Computed values

| Compound | Symmetry | Functional | Heat of formation [eV atom⁻¹] |
|---|---|---|---|
| hexagonal Nb3HfN4 | P-6m2 | PET-MAD-S 1.6 (machine-learned potential) | -1.49 |
| InAlNSb | R3m | PBEsol | 0.01 |
| rhombohedral Si5Sn | R32 | PBEsol | 0.36 |
| rhombohedral Al3Sr2BaSi3H3 | R3 | LDA | -0.54 |